Computed values

CoHf$_3$ (#63) by PBEsol => volume 18.5 Å³/atom
Mg2Rh3Sb (P-3m1) by r2SCAN => volume 15.2 Å³/atom